First-principles data

When the reaction O-H* + HfCl4 → O-HfCl3* + HCl at a full inhibitor layer of 3-hexyne (bound by hexyne + H* → C6H11*; 2.8 per nm²), less one molecule per cell, on Cu2O(100) with 5.6 bridging OH per nm² (a model of copper's native oxide) (1.43 nm² cell) is calculated with optB88-vdW//r2SCAN+rVV10 (remark: not checked against measurements; an unconfirmed saddle; other bonds change too), the transition-state energy (relative to the separated reactants) is -1.04 eV, the activation barrier (from the adsorbed state) is 0.17 eV and the shift of the transition-state energy by the inhibitor (inhibited less uninhibited surface, each at its best site) is -0.36 eV.
We ran r²SCAN on Pt5TlAs (space group P4/mmm) (r2SCAN structure) and found that its product ρλ of resistivity and mean free path (constant mean free path, along a) is 42.8 ×10⁻¹⁶ Ω m², its product ρλ of resistivity and mean free path (constant mean free path, along c) is 29.6 ×10⁻¹⁶ Ω m² and its product ρλ of resistivity and mean free path (constant mean free path, from the conductivity's mean over directions) is 37.3 ×10⁻¹⁶ Ω m².